Simulation summary

rev-vdW-DF2 run on SiH3Cl coadsorbed with a pre-existing Cp adlayer (1.9 per nm²) on Ni/Si-terminated NiSi(111), in-plane cell area 1.54 nm² (remark: an adsorbed state may be short-lived) finished: net QTAIM charge on the adsorbate = -0.10 e, adsorption-induced work function change = 0.34 eV, upper end of the adsorbate's harmonic vibrational spectrum = 2200 1/cm
rev-vdW-DF2 run on Mo2N(001) slab (β phase, Mo/N termination) with COH adsorbed finished: net QTAIM charge on the adsorbate = -1.02 e, work function change upon adsorption at one adsorbate per 1.08 nm² = -0.09 eV, upper end of the adsorbate's harmonic vibrational spectrum = 3500 1/cm
rev-vdW-DF2 run on NH3 adsorbed on Ru(0001) precovered with 1.3 dmpd per nm², 1.59 nm² cell, dmpd: 2,4-dimethylpentadienyl finished: net QTAIM charge on the adsorbate = 0.10 e, adsorption-induced work function change = -0.33 eV, upper end of the adsorbate's harmonic vibrational spectrum = 3428 1/cm
rev-vdW-DF2 run on CH2NCH adsorbed on Al-terminated theta-CuAl2(001) finished: net QTAIM charge on the adsorbate = -1.57 e, work function change upon adsorption at one adsorbate per 1.46 nm² = -0.38 eV, upper end of the adsorbate's harmonic vibrational spectrum = 3113 1/cm
rev-vdW-DF2 run on Al(Me-amd) adsorbed on Ir(111), Me-amd: N,N'-dimethylacetamidinate finished: net QTAIM charge on the adsorbate = 1.39 e, work function change upon adsorption at one adsorbate per 1.03 nm² = -1.71 eV, upper end of the adsorbate's harmonic vibrational spectrum = 3054 1/cm
r²SCAN+rVV10 run on aniline on the clean Pd(111) surface, molecular adsorption, coverage 0.95 nm⁻² finished: net atoms-in-molecules (Bader) charge on the adsorbate = 0.14 e, work function change upon adsorption = -1.16 eV
r²SCAN+rVV10 run on amorphous SiO2 bearing 4.1 Si-CH3 per nm², with adsorbed NF3, molecular adsorption, coverage 0.69 nm⁻² (remark: one small patch, and a learned potential made the glass; at best metastable, as a reacted form is lower in r2SCAN+rVV10) finished: net atoms-in-molecules (Bader) charge on the adsorbate = -0.02 e, ΔE_vac on adsorption = 0.01 eV
r²SCAN+rVV10 run on H2O + bare diamond(100)-(2×1) symmetric-dimer system, molecular adsorption, coverage 0.99 nm⁻² (remark: a lower magnetic state wasn't used; at best metastable, as a reacted form is lower in r2SCAN+rVV10) finished: net atoms-in-molecules (Bader) charge on the adsorbate = 0.00 e, ΔE_vac on adsorption = -0.59 eV
r²SCAN+rVV10 run on imidazole adsorbed on bare Mo(110), coverage 0.89 per nm², intact finished: net atoms-in-molecules (Bader) charge on the adsorbate = -1.25 e, work function change upon adsorption = -0.83 eV
r²SCAN+rVV10 run on SiH(NMe2)3 adsorbed on bare C54-TiSi2(001), molecular adsorption, coverage 0.64 nm⁻² (remark: the thin slab distorts; the surface is metastable, as it has a lower form) finished: net atoms-in-molecules (Bader) charge on the adsorbate = -0.07 e, work function change upon adsorption = -0.72 eV
rev-vdW-DF2 run on COOH on Rh(111) with 6.0 preadsorbed Cl atoms per nm², in-plane cell area 1.01 nm² finished: net QTAIM charge on the adsorbate = -0.20 e, adsorption-induced work function change = 0.33 eV, upper end of the adsorbate's harmonic vibrational spectrum = 2921 1/cm
r²SCAN+rVV10 run on NH2 on unpassivated amorphous InGaZnO4, molecular adsorption, coverage 0.86 nm⁻² (remark: the gap nearly closes, so it's sensitive to the cell and method; one small patch, and a learned potential made the glass) finished: net atoms-in-molecules (Bader) charge on the adsorbate = -0.47 e, ΔE_vac on adsorption = -0.44 eV, adsorbate magnetic moment, Hirshfeld spin analysis, magnitude = 0.02 μB